Simulation summary

r²SCAN predicts that orthorhombic VS (vanadium monosulfide) in Pmmn has a bulk modulus of 91 GPa.
r²SCAN+U predicts that ilmenite-type manganese metagermanate has a bulk modulus of 184 GPa.
r²SCAN predicts that rhombohedral SiC (silicon carbide) in R-3 has a bulk modulus of 141 GPa. In experiments on SiC (phase not stated), the bulk modulus is 227 GPa.
r²SCAN predicts that Ca2Pd2Sn in C2/c has a bulk modulus of 66 GPa.